| formula | space group | method | remark | total magnetic moment per atom [μ_B/atom] |
|---|---|---|---|---|
| YPdSn2 | Cmcm, no. 63 | r2SCAN | - | 0.0 |
| Sc3MoN4 | P2/c, no. 13 | HSE06 | - | 0.0 |
| Bi2AlS4Br | Pm, no. 6 | r2SCAN+D4 | - | 0.0 |
| CdZn3Te4 | P-4m2 | r2SCAN+rVV10 | - | 0.0 |
| KRh2B2 | I4/mmm, no. 139 | r2SCAN | - | 0.0 |
| Zr3N4 | Pnma | r2SCAN+D4 | - | 0.0 |
| CuAlSnS4 | P4122, no. 91 | r2SCAN | - | 0.0 |
| Hg2CdTeSe2 | Cmc21 | r2SCAN+rVV10 | - | 0.0 |
| SiSe | Cmc21, no. 36 | r2SCAN+D4 | - | 0.0 |
| La8Sc7InO24 | P-1, no. 2 | HSE06 | - | 0.0 |
| MgGa2SiAs4 | I-42m | r2SCAN+rVV10 | - | 0.0 |
| ZnSnF6 | R-3 | r2SCAN+rVV10 | - | 0.0 |
| Nb5Pd4P4 | I4/m, no. 87 | PBEsol | - | 0.0 |
| C6O10N10F2 | P21/c | r2SCAN+rVV10 | - | 0.0 |
| Be2GeSiN4 | I-4, no. 82 | HSE06 | - | 0.0 |
| B2 YIr | Pm-3m, no. 221 | r2SCAN | the magnetic order is undecided | 0.0 |
| ZrSnTe4 | Cmc21 | r2SCAN | - | 0.0 |
| alpha-SnO | - | r2SCAN+rVV10 | - | 0.0 |
| Pt3Bi2S2 | I213, no. 199 | r2SCANh | - | 0.0 |
| LaSc3Te6 | P21/m, no. 11 | r2SCAN+rVV10 | - | 0.0 |
| SmTi2Ir2 | I4/mmm | r2SCAN | 4f moments left out | 0.0 |
| KInSe2 | I4/mcm, no. 140 | r2SCAN+rVV10 | - | 0.0 |
| AlSe | R3m, no. 160 | r2SCAN | - | 0.0 |
| LaTe3 | Cmcm, no. 63 | vdW-DF-cx | - | 0.0 |